DFT results

According to HSE06, C at the F position in alpha-AlF3 [No. 167] has a r_min(C–Al), charge state q = 0 of 1.98 Å, a C off-site displacement, q = 0 of 0.16 Å, a r_min(C–Al), charge state q = -1 of 1.87 Å, a C off-site displacement, q = -1 of 0.23 Å, a r_min(C–Al), charge state q = -2 of 1.90 Å and a C off-site displacement, q = -2 of 0.66 Å.